{"compound": "K2NaIrCl6", "space_group": "#87", "system": "neutral H interstitial (H_i), 30-atom supercell", "method": "r2SCAN", "net spin moment of the cell [μB]": 1}